Simulation summary

diffusion of the interstitial O along the Σ5 (210)[001] symmetric tilt grain boundary in CsCl-type NiAl
functional: DFT-PBEsol
remark: not checked against measurements
E_seg relative to the same defect in bulk NiAl (negative = bound): -2.08 eV